Calculated properties

| Formula | Space group | Method | Direction-averaged plasma frequency [eV] |
|---|---|---|---|
| Pd3B | Pnma | r²SCAN, from the Fermi surface | 4.42 |
| Re2Al | I4/mmm | r²SCAN+rVV10, from the Fermi surface | 4.90 |